{"formula": "LiBiO3", "sg": "R-3c", "xc": "DFT-PBEsol", "elastic stiffness c33 [GPa]": 167.9, "elastic stiffness c44 [GPa]": 79.65, "ν (Hill average)": 0.264, "polycrystalline P-wave velocity [km/s]": 5.253, "aggregate shear-wave velocity VS [km/s]": 2.976, "Debye temperature from elastic constants [K]": 430.9}
{"formula": "AlGaO6Sc2", "sg": "R3", "xc": "DFT-PBEsol", "elastic stiffness c33 [GPa]": 252.5, "elastic stiffness c44 [GPa]": 84.73}
{"formula": "ordered Sn0.5Si0.5C", "sg": "R3m", "xc": "DFT-PBE", "elastic stiffness c33 [GPa]": 382.9, "elastic stiffness c44 [GPa]": 98.41}
{"formula": "Ga2In2Se3Te", "sg": "P3m1", "xc": "PBE+D3(BJ)", "elastic stiffness c33 [GPa]": 34.20, "elastic stiffness c44 [GPa]": 10.56}